Calculated properties

Task: estimate the r²SCAN result for PbSO3 (P21/m).
Answer: 44 component of the elastic stiffness tensor in Voigt notation 16.1 GPa, 55 component of the elastic stiffness tensor in Voigt notation 23.9 GPa, 66 component of the elastic stiffness tensor in Voigt notation 23.8 GPa, 15 component of the elastic stiffness tensor in Voigt notation 7.7 GPa, 25 component of the elastic stiffness tensor in Voigt notation 2.6 GPa and 35 component of the elastic stiffness tensor in Voigt notation 14.4 GPa

Task: estimate the r²SCAN result for intermetallic Ba₆RhPd₂ (Pnnm, no. 58).
Answer: EFG tensor eigenvalue Vzz for Rh 1.69 ×10²¹ V/m², (Vxx − Vyy)/Vzz at the Rh site 0.18, EFG tensor eigenvalue Vzz for Pd -0.71 ×10²¹ V/m², (Vxx − Vyy)/Vzz at the Pd site 0.05, Pd quadrupolar coupling constant CQ (absolute value) 11.3 MHz and frequency of the uppermost Pd NQR line 3.39 MHz

Task: estimate the r²SCAN result for intermetallic Rh₂PtSn (P4/mmm, no. 123).
Answer: calculated band gap including spin-orbit coupling 0.00 eV

Task: estimate the r²SCAN result for Ba8Au2In3 (Cmmm).
Answer: E_form -0.46 eV atom⁻¹

Task: estimate the r2SCAN+rVV10 result for PtBi₂Te (platinum bismuth telluride) (Pnma, no. 62).
Answer: bare plasma frequency ωpl 3.02 eV, r.m.s. Fermi speed 5.98 ×10⁵ m/s, ρ·λ 34.8 ×10⁻¹⁶ Ω m², lowest plasma frequency ωp 2.72 eV, max. plasma freq. 3.41 eV and product of bulk resistivity and mean free path (ρ0λ) along the optimal axis 28.3 ×10⁻¹⁶ Ω m²

Task: estimate the r²SCAN result for intermetallic Y₃Zn₂Ga₉ (Immm, no. 71).
Answer: E_form -0.50 eV atom⁻¹

Task: estimate the r²SCAN result for intermetallic Ba₂Au₄AlSn₃ (P4̄m2, no. 115).
Answer: absorptive part of the interband relative permittivity at 0.5 eV 43, absorptive part of the interband relative permittivity at 0.75 eV 31, absorptive part of the interband relative permittivity at 1 eV 21, absorptive part of the interband relative permittivity at 1.25 eV 19, absorptive part of the interband relative permittivity at 1.5 eV 19 and absorptive part of the interband relative permittivity at 2 eV 17

Task: estimate the r²SCAN result for intermetallic Mg₂AgSn₂ (Cmmm, no. 65).
Answer: E_form -0.07 eV atom⁻¹

Task: estimate the r²SCAN result for intermetallic TiNbRh₂ (P4/mmm, no. 123).
Answer: 11 component of the elastic stiffness tensor in Voigt notation 372 GPa, 12 component of the elastic stiffness tensor in Voigt notation 111 GPa, 13 component of the elastic stiffness tensor in Voigt notation 170 GPa, 33 component of the elastic stiffness tensor in Voigt notation 351 GPa, 44 component of the elastic stiffness tensor in Voigt notation 91.0 GPa and 66 component of the elastic stiffness tensor in Voigt notation 51.9 GPa

Task: estimate the r²SCAN result for La2O2Se (P63/mmc).
Answer: bulk modulus B 98 GPa

Q: What does r²SCAN give for Cs₄PbU₃O₁₂ (cesium lead uranium oxide) (Im3̄m, no. 229)?
A: The electron density-of-states effective mass is 29 m₀, the NC (300 K) is 4e+21 per cm³, the energy distance from the lowest conduction band to the next is 0.00 eV, the effective mass (holes) is 4.7 m₀, the effective hole mass for density of states calculations is 13 m₀ and the Nv at 300 K is 1.1e+21 per cm³.

Task: estimate the r²SCAN result for intermetallic HfV₂Mo (Immm, no. 71).
Answer: 44 component of the elastic stiffness tensor in Voigt notation 64.4 GPa, 55 component of the elastic stiffness tensor in Voigt notation 72.5 GPa and 66 component of the elastic stiffness tensor in Voigt notation 44.0 GPa

Q: What does r2SCAN+rVV10 give for TlGeClF₂ (P2₁/m, no. 11)?
A: The dNN(Ge–F) is 1.83 Å, the dNN(Ge–Cl) is 2.42 Å and the dNN(Tl–F) is 2.79 Å.

Task: estimate the r²SCAN result for intermetallic MgPd₂Al (P4/mmm, no. 123).
Answer: volume 14.8 Å³/atom

Q: What does r²SCAN give for intermetallic ScMg₂Rh (P4mm, no. 99)?
A: The absorptive part of the interband relative permittivity at 0.5 eV is 80, the absorptive part of the interband relative permittivity at 0.75 eV is 72, the absorptive part of the interband relative permittivity at 1 eV is 31, the absorptive part of the interband relative permittivity at 1.25 eV is 21, the absorptive part of the interband relative permittivity at 1.5 eV is 17 and the absorptive part of the interband relative permittivity at 2 eV is 13.

Task: estimate the r²SCAN result for intermetallic Rh₇Sn (Fm3̄m, no. 225).
Answer: absorptive part of the interband relative permittivity at 3 eV 14 and absorptive part of the interband relative permittivity at 5 eV 5.0

Task: estimate the r2SCAN+rVV10 result for intermetallic Sr₂HgBi₂ (Cmc2₁, no. 36).
Answer: volume 34.6 Å³/atom

Task: estimate the HSE06 result for AgSe2Cl (P21/c).
Answer: calculated electronic band gap 2.33 eV

Task: estimate the r²SCAN result for Hf₃Zr₂Ge₄ (hafnium zirconium germanide) (P2₁/c, no. 14).
Answer: average QTAIM atomic volume of Hf 15.1 Å^3, average QTAIM atomic volume of Zr 16.3 Å^3 and average QTAIM atomic volume of Ge 22.9 Å^3

Q: What does r²SCAN give for intermetallic Sr₂Ag₅Ga₃ (P4̄m2, no. 115)?
A: The Ag 4d electron count per atom (filled states) is 9.9, the silver 4d band centre (filled states only, Fermi level at zero) is -4.95 eV, the Ga 4s electron count per atom (filled states) is 1.3, the gallium 4s band centre (filled states only, Fermi level at zero) is -6.44 eV, the Ga 4p electron count per atom (filled states) is 2.6 and the gallium 4p band centre (filled states only, Fermi level at zero) is -2.70 eV.

Task: estimate the r²SCAN result for PbLaO (P4/nmm).
Answer: DOS(EF) (with SOC) 0.26 per eV per atom

Task: estimate the r²SCAN result for ZrTiCSe (P-6m2).
Answer: average imaginary part of the interband relative permittivity (800–2500 nm) 33

Q: What does r2SCAN+rVV10 give for BaSnSb (barium tin antimonide) (P4/nmm, no. 129)?
A: The dNN(Sn–Sb) is 2.74 Å and the dNN(Ba–Sb) is 3.45 Å.

Task: estimate the r2SCAN + SOC result for Rb₃Cd₂CrCl₉ (rubidium cadmium chromium chloride) (C2/m, no. 12).
Answer: magnetic anisotropy energy density 0.15 MJ/m³, MAE 0.36 meV per magnetic atom and net spin magnetization 0.12 T

Task: estimate the r2SCAN+U result for CoCaTeO₆ (Cc, no. 9).
Answer: bulk modulus B 118 GPa

Task: estimate the r²SCAN result for intermetallic VRhIrGa (I4̄m2, no. 119).
Answer: dNN(Rh–Ga) 2.64 Å, dNN(V–Ir) 2.64 Å and dNN(V–Rh) 2.64 Å

Task: estimate the r²SCAN result for Ga₂Hf₅N₃ (gallium hafnium nitride) (R3̄m, no. 166) (remark: metallic, and in good metals electrons carry most of the heat).
Answer: Pugh's ratio B/G 1.53, speed of sound (longitudinal) 5.34 km/s, S-wave velocity VS 3.16 km/s, average sound speed v_avg 3.50 km/s, Debye temperature 426 K and minimum lattice thermal conductivity 1.1 W/m·K

Q: What does r²SCAN give for Ir₄Cu₂B₃ (iridium copper boride) (Amm2, no. 38) (remark: metallic, and in good metals electrons carry most of the heat)?
A: The Pugh's ratio B/G is 2.50, the speed of sound (longitudinal) is 5.18 km/s, the S-wave velocity VS is 2.65 km/s, the average sound speed v_avg is 2.97 km/s, the Debye temperature is 394 K and the minimum lattice thermal conductivity is 1.2 W/m·K.

Task: estimate the r2SCAN+U result for Rb₂Np₃O₁₄Te₂ (P1̄, no. 2).
Answer: Rb 4p electron count per atom (filled states) 6.0, DOS-weighted average of E − E_VBM over occupied Rb 4p states -8.73 eV, Np 6d electron count per atom (filled states) 1.6, DOS-weighted average of E − E_VBM over occupied Np 6d states -3.39 eV, Np 5f electron count per atom (filled states) 3.6 and DOS-weighted average of E − E_VBM over occupied Np 5f states -1.51 eV

Q: What does r²SCAN give for GaAlP2 (R3m)?
A: The Ga 4s electron count per atom (filled states) is 1.0, the DOS-weighted average of E − E_VBM over occupied Ga 4s states is -6.96 eV, the Ga 4p electron count per atom (filled states) is 1.9, the Al 3p electron count per atom (filled states) is 1.7, the P 3p electron count per atom (filled states) is 3.9 and the DOS-weighted average of E − E_VBM over occupied P 3p states is -2.73 eV.

Task: estimate the r²SCAN result for La₂Zn₂O₅ (lanthanum zinc oxide) (Pnma, no. 62).
Answer: Pugh's ratio B/G 2.87, speed of sound (longitudinal) 5.29 km/s, S-wave velocity VS 2.58 km/s, average sound speed v_avg 2.90 km/s, Debye temperature 359 K and minimum lattice thermal conductivity 1.0 W/m·K

Task: estimate the r2SCAN+rVV10 result for SrAu₃Sb (strontium gold antimonide) (Cmcm, no. 63).
Answer: real permittivity ε′ at 633 nm -7.6 and imaginary part of the relative permittivity at 633 nm 15